Simulation summary

compound & symmetry & method & result \\
\hline
Fr2NaAlH6 & Fm-3m & r2SCAN shifted to the HSE06 gap & absorption threshold for vertical transitions at α = 10 μm⁻¹ 4.63 eV; absorption coefficient at 589 nm from direct transitions 0.00 per μm; photovoltaic efficiency limit of a 0.5 μm film from direct optical transitions 0.1 % \\
tetragonal double perovskite Cs2AgAuCl6 & - & r2SCAN+rVV10 shifted to the HSE06 gap & absorption threshold for vertical transitions at α = 10 μm⁻¹ 1.21 eV; absorption coefficient at 589 nm from direct transitions 44 per μm; photovoltaic efficiency limit of a 0.5 μm film from direct optical transitions 29.2 % \\
cubic Fr2DyAgF6 & Fm-3m & r2SCAN shifted to the HSE06 gap & absorption threshold for vertical transitions at α = 10 μm⁻¹ 7.91 eV; absorption coefficient at 589 nm from direct transitions 0.00 per μm; photovoltaic efficiency limit of a 0.5 μm film from direct optical transitions 0.0 % \\
trigonal NiGeSbO6 & P-31c & r2SCAN+U shifted to the HSE06 gap & absorption threshold for vertical transitions at α = 10 μm⁻¹ 1.05 eV; photovoltaic efficiency limit of a 0.5 μm film from direct optical transitions 28.9 % \\
cubic K2LiVF6 & Fm-3m & r2SCAN+U shifted to the HSE06 gap & absorption threshold for vertical transitions at α = 10 μm⁻¹ 7.35 eV; absorption coefficient at 589 nm from direct transitions 0.00 per μm; photovoltaic efficiency limit of a 0.5 μm film from direct optical transitions 0.3 % \\
cubic Ni(NO3)2 (nickel nitrate) & Pa-3 & r2SCAN+U shifted to the HSE06 gap & absorption threshold for vertical transitions at α = 10 μm⁻¹ 6.02 eV; absorption coefficient at 589 nm from direct transitions 0.00 per μm; photovoltaic efficiency limit of a 0.5 μm film from direct optical transitions 0.0 % \\
cubic K2PrZr(PO4)3 & P213 & r2SCAN shifted to the HSE06 gap & absorption threshold for vertical transitions at α = 10 μm⁻¹ 6.63 eV; absorption coefficient at 589 nm from direct transitions 0.00 per μm; photovoltaic efficiency limit of a 0.5 μm film from direct optical transitions 0.0 % \\
Sr3Y2Ge3O12 garnet & - & r2SCAN shifted to the HSE06 gap & absorption threshold for vertical transitions at α = 10 μm⁻¹ 7.20 eV; absorption coefficient at 589 nm from direct transitions 0.00 per μm; photovoltaic efficiency limit of a 0.5 μm film from direct optical transitions 0.0 % \\
cubic SnF3 & Fm-3m & r2SCAN shifted to the HSE06 gap & absorption threshold for vertical transitions at α = 10 μm⁻¹ 4.70 eV; absorption coefficient at 589 nm from direct transitions 0.00 per μm; photovoltaic efficiency limit of a 0.5 μm film from direct optical transitions 0.0 % \\
LaScF6 & Fm-3m & r2SCAN shifted to the HSE06 gap & absorption threshold for vertical transitions at α = 10 μm⁻¹ 9.63 eV; absorption coefficient at 589 nm from direct transitions 0.00 per μm; photovoltaic efficiency limit of a 0.5 μm film from direct optical transitions 0.0 % \\
Rb2LiPuCl6 & Fm-3m & r2SCAN+rVV10 shifted to the HSE06 gap & absorption threshold for vertical transitions at α = 10 μm⁻¹ 6.28 eV; absorption coefficient at 589 nm from direct transitions 0.00 per μm; photovoltaic efficiency limit of a 0.5 μm film from direct optical transitions 0.0 % \\
Zr3SnO4F6 & Fm-3m & r2SCAN shifted to the HSE06 gap & absorption threshold for vertical transitions at α = 10 μm⁻¹ 4.57 eV; absorption coefficient at 589 nm from direct transitions 0.00 per μm; photovoltaic efficiency limit of a 0.5 μm film from direct optical transitions 0.0 % \\